Simulation summary

formula; space group; system; method; result
cubic cerium dioxide; -; ruthenium incorporated on the cerium sublattice; DD-RSH-CAM; "nearest-neighbor Ru-O distance (charge state +4) 1.67 angstrom; Ru displacement from the ideal lattice site, charge state +4 0.02 angstrom; nearest-neighbor Ru-O distance (charge state +3) 1.72 angstrom; Ru displacement from the ideal lattice site, charge state +3 0.22 angstrom; nearest-neighbor Ru-O distance (charge state +2) 1.78 angstrom; Ru displacement from the ideal lattice site, charge state +2 0.25 angstrom"
rhombohedral BaTiO3; #160; ruthenium incorporated on the titanium sublattice (Ru_Ti); r2SCAN meta-GGA; "nearest-neighbor Ru-O distance (charge state +1) 1.94 angstrom; Ru displacement from the ideal lattice site, charge state +1 0.11 angstrom; nearest-neighbor Ru-O distance (charge state 0) 1.92 angstrom; Ru displacement from the ideal lattice site, charge state 0 0.12 angstrom; nearest-neighbor Ru-O distance (charge state -1) 2.05 angstrom; Ru displacement from the ideal lattice site, charge state -1 0.18 angstrom"